Computed values

When the point defect Al_Ti⁰ in Al16Ir7Ti6 [No. 225] (relative to the pure elements, supercell of 29 atoms) is calculated with optB88-vdW (remark: doubtful: it includes the strain energy of another functional's geometry), the defect formation energy is -0.38 eV.
When the point defect v_Sc⁰ (8-fold site) in BiSc4Se2 [No. 11] (relative to the pure elements, supercell of 28 atoms) is calculated with DFT-HSE06 (remark: doubtful: it includes the strain energy of another functional's geometry), the defect formation energy is 1.44 eV.
When the point defect Al_Ag⁰ in AlAgBaGe2 [No. 119] (relative to the pure elements, supercell of 25 atoms) is calculated with SevenNet-0 (machine-learned potential), the defect formation energy is -0.07 eV.
When the point defect Rh_Ru⁰ (site 1 of 3) in RhRu3Y4 [No. 123] (relative to the pure elements, supercell of 32 atoms) is calculated with DFT-HSE06 (remark: doubtful: it includes the strain energy of another functional's geometry), the defect formation energy is -1.37 eV.